Computed values

trigonal HgSnS (space group #156), (11-20) face, d<sub>slab</sub> = 5.9 Å | HSE12 | ionization potential (IP) 5.13 eV
MgLaSn (space group P-62m) | HSE12s | D(E) averaged from about 0.4 eV below to about 0.4 eV above E<sub>F</sub> 0.697 states/eV per atom
trigonal CoPt<sub>2</sub>Ni<sub>3</sub> (space group #156), (11-20) face, d<sub>slab</sub> = 3.9 Å | HSE06 hybrid DFT (remark: doubtful: it includes the strain energy of another functional's geometry) | E<sub>surf</sub> 1.86 J m-2
hexagonal BaTiBi<sub>3</sub> (space group #194), (10-10) face, d<sub>slab</sub> = 19.5 Å | HSE06 hybrid DFT (remark: doubtful: it includes the strain energy of another functional's geometry) | E<sub>surf</sub> 0.26 J m-2
2H-BaNiO3 (space group P63/mmc), (11-20) surface, 8.4 Å film | r2SCAN meta-GGA | ionization potential (IP) 5.18 eV
Li6FeCl8 (space group Fm-3m) | DFT (PBEsol) (remark: doubtful: the average over energy may be far from the value at the Fermi level itself, and can even change the other way) | D(E) averaged from about 0.4 eV below to about 0.4 eV above E<sub>F</sub> 0.279 states/eV per atom
BaOsBiO6 (space group P312), neutral O interstitial, 27-atom cell, from the pure elements | DFT (PBEsol) (remark: doubtful) | formation energy E<sub>f</sub> -0.39 eV
Cu2MnGeS4 (space group I-42m), Cd substituting for Cu, 1 in 8 | MACE-MPA-0+D3(BJ) (machine-learned potential) | ΔE<sub>sub</sub> 0.03 eV
Sr4RuGaO8 (space group Cmmm), neutral Sr vacancy (site 1 of 2), 28-atom cell, from the pure elements | HSE06 hybrid DFT (remark: not the ground state; doubtful: it includes the strain energy of another functional's geometry) | formation energy E<sub>f</sub> 9.09 eV
YMoN3 (space group Ama2), (100) surface, 5.6 Å film | DFT (PBEsol) | ionization potential (IP) 4.35 eV
tetragonal RuO<sub>2</sub> (space group #136), Ge<sub>Ru</sub> defect, sublattice concentration 1/8 | r2SCAN meta-GGA | D(E) averaged from about 0.4 eV below to about 0.4 eV above E<sub>F</sub> 0.580 states/eV per atom
hexagonal TaCo<sub>6</sub>Ge<sub>6</sub> (space group #191), (10-11) face, d<sub>slab</sub> = 11.2 Å | HISS | theoretical energy band gap 0.00 eV
triclinic Hf<sub>5</sub>Ti<sub>2</sub>C<sub>7</sub> (space group #2), Na<sub>Hf</sub> defect (site 3 of 3), sublattice concentration 1/10 | HSE06 hybrid DFT | D(E) averaged from about 0.4 eV below to about 0.4 eV above E<sub>F</sub> 0.222 states/eV per atom
orthorhombic Ti<sub>3</sub>Ta (space group #44), (100) face, d<sub>slab</sub> = 8.4 Å | HSE06 hybrid DFT | vacuum work function 3.45 eV
tetragonal ordered Mg<sub>0.5</sub>Zn<sub>0.5</sub>O (space group #115) | HSE06 hybrid DFT | theoretical energy band gap 3.43 eV [measured: Mg0.5Zn0.5O (alloy): band gap = 4.5 eV (film, metastable solid solution)]
monoclinic Au<sub>3</sub>Ag<sub>8</sub> (space group #12) | HSE06 hybrid DFT | D(E) averaged from about 0.4 eV below to about 0.4 eV above E<sub>F</sub> 0.225 states/eV per atom